DFT results

Formula & Symmetry & System & Theory & Surface energy σ [J m-2] \\
\hline
As2 Ga1 In1(11-20) surface & R3m, #160 & 4.2 Å film & PET-OMAD-S (machine-learned potential) & 0.5 \\